Computed values

## amorphous-phase InGaZnO4, O atom (bonded to 1 In, 1 Ga and 1 Zn; 2.44 Å from the defect) at an O vacancy (charge 0; the missing O was bonded to 2 Ga and 1 Zn; nearest metals Ga at 1.4 Å, Ga at 1.5 Å, Zn at 2.8 Å, In at 2.9 Å and In at 3.4 Å)
LAK on r²SCAN geometries results
remark: such values missed their lab check; a learned potential made the glass; includes a lasting rearrangement of the glass
oxygen-17 quadrupolar coupling C_Q: 5.35 MHz